Computed values

Ra$_3$MnO$_5$ (I4/mcm) by r2SCAN+U => average QTAIM atomic volume of Ra 26.8 Å3, average QTAIM atomic volume of Mn 8.8 Å3, average QTAIM atomic volume of O 15.9 Å3
LaY3 (P-6m2) by r2SCAN => closest Y–Y contact distance 3.57 Å, closest La–La contact distance 3.69 Å
Ba$_2$GeO$_4$ (barium orthogermanate) (Pna2$_1$) by r2SCAN => conduction-band density-of-states effective mass 0.43 m0, 300 K effective density of conduction-band states N$_C$ 7e+18 cm⁻³, energy separation between the two lowest conduction bands 0.38 eV, effective mass of holes 15 m0, valence-band density-of-states effective mass 9.6 m0, valence-band effective DOS at 300 K 7.5e+20 cm⁻³
Sc$_3$ZnO (P6$_3$/m) by r2SCAN => magnetic moment 0.20 μB/atom